First-principles data

the transformation of SiHF2(SiH3) plus H2O into SiF2(OH)(SiH3) plus H2 under aqueous conditions (1 M undissociated species in pure water, implicit solvent only) was studied in r2SCAN-D4/SMD//B3LYP-D4 (remark: checked against only a few measurements), where its Gibbs energy of reaction at 25 °C equals -102.9 kJ/mol.
the transformation of CH3C(O)OOH plus GeH(OH)(GeH3)2 into CH3COOH plus Ge(OH)2(GeH3)2 under aqueous conditions (1 M undissociated species in pure water, implicit solvent only) was studied in PBE0-D3(BJ)/SMD//B3LYP-D4 (remark: checked against only a few measurements), where its Gibbs energy of reaction at 25 °C equals -370.9 kJ/mol.
Within r2SCAN-D4/SMD//B3LYP-D4, H3PO4(aq) + Si(OH)2(OSiH3)2(aq) → Si(OH)2(OSiH3)(OP(O)(OH)2)(aq) + SiH3(OH)(aq) (1 M undissociated species in pure water, implicit solvent only) (remark: checked against only a few measurements) is found to have a Gibbs energy of reaction at 25 °C of 15.2 kJ/mol.
the reaction H2O + Ta(O)(OH)2(OTa(O)(OH)2) → 2 Ta(O)(OH)3 in aqueous solution (1 M undissociated species in pure water, implicit solvent only) was studied in PBE0-D3(BJ)/SMD//B3LYP-D4 (remark: checked against only a few measurements), where its Gibbs energy of reaction at 25 °C equals 6.6 kJ/mol.